| Crystal | Symmetry | Case | Functional | Result |
|---|---|---|---|---|
| MgSnC2N4 | R-3m | - | DFT-PBEsol | average volume per atom 13.2 Å³/atom |
| CuCo2Sn2 | Pmma | - | DFT-PBEsol | length of lattice vector a 5.168 Å; cell length b 4.066 Å; c 7.077 Å; calculated density 9.353 g cm⁻³; mean nearest-neighbour (NN) spacing 2.529 Å; shortest Sn–neighbor distance in the first coordination shell 2.507 Å |
| Cd3Zn3Se5Te | P3m1 | (0001) in-plane biaxial strain of +0.8% | WC | harmonic average of the effective mass of holes over crystal directions 0.241 m0 |
| WMoC | Pca21 | - | optB88-vdW | average volume per atom 12.6 Å³/atom |